DFT results

Compound, System, Theory, Remark, Contribution of the assigned motion to the band [%]
α-cristobalite SiO2(101) with 4.9 single silanols per nm², "band of the wag of CH2 bonded to C and Ru (mixed with the bend of OH bonded to Si; the lower in wavenumber of 2 such; one mode per cell) at the reacting site after the step O-H* + Ru(EtCp)(dmpd) → O-Ru(dmpd)* + EtCpH (dmpd = 2,4-dimethylpentadienyl), 1.6 nm² cell", r2SCAN+rVV10, the product may have lower forms, 55
Si(100)-(2×1) surface made up of H–Si–Si–NH2 dimers with all NH2 groups on one side of the row, "band of the skeletal bend at N bonded to two C and Hf (mixed with the skeletal bend at Hf bonded to five N; 3 modes per cell) at the reacting site after the step N-H* + Hf(NEtMe)4 → N-Hf(NEtMe)3* + HNEtMe, cell covering 1.2 square nanometres", r2SCAN+rVV10, the product may have lower forms, 44